## monoclinic Al₂NP (Cm, no. 8)
r2SCAN meta-GGA results
mass per unit volume: 2.790 g cm⁻³
nearest-neighbor distance averaged over all atoms: 2.015 Å
lattice parameter along the a axis: 18.02 Å
b: 3.462 Å
unit cell dimension c: 5.663 Å
β (conventional cell): 90.29 deg

## rhombohedral IrInF₆ (R3̄, no. 148)
N12-SX results
remark: doubtful
harmonic average of the effective mass of holes over crystal directions: 7.054 m₀